DFT results

r2SCAN-D4//ωB97X-D3(BJ) gives the gas-phase electron-impact dissociative ionization C$_2$H$_5$Br + e⁻ → Br⁺ + C$_2$H$_5$ + 2e⁻ (parent molecule: bromoethane) a thermochemical reaction threshold ΔE(0 K) of 14.63 eV.

optB88-vdW//rev-vdW-DF2 gives the reaction Al(C2H5)(acac)* → Al(acac)* + C2H5* on Al-terminated θ-CuAl2(001) (acac: acetylacetonate) (remark: the same calculation in rev-vdW-DF2 missed its lab check) an activation barrier relative to the adsorbed reactant of 1.19 eV.

RPBE on rescaled rev-vdW-DF2 geometries predicts that P-substituted RuAl(100) (Al-terminated, one Al → P, site depth 2.8 Å) (remark: the same calculation in rev-vdW-DF2 missed its lab check on pure metals) has a substitution energy E$_{sub}$ with PH$_3$ gas minus 3/2 H$_2$ as the P reservoir and solid Al as the Al reservoir of 0.47 eV and a seg. energy (ref. like site at depth 5.8 Å, negative favors this site) of 0.39 eV.

DD-PBE0 predicts that one added water molecule (whole or as two hydroxyls) in amorphous Ga-Zn oxide (Ga:Zn = 5:1) (at a site beside a void where it rests at charge 0 as two hydroxyls, with O bonded to Ga at 1.90 Å, Ga at 1.93 Å, Zn at 2.18 Å, and O bonded to Ga at 1.89 Å) (remark: a learned potential made the glass; not checked against measurements, and a related check on crystals missed; one site in one model; includes a lasting rearrangement of the glass) has an energy of the hydroxyl pair with respect to the undissociated molecule of -0.04 eV.